DFT results

DFT-PBE predicts that the (100) surface of Y2ScInN4 in I4/mmm (4.8 Å film) has an ionisation energy of 3.27 eV.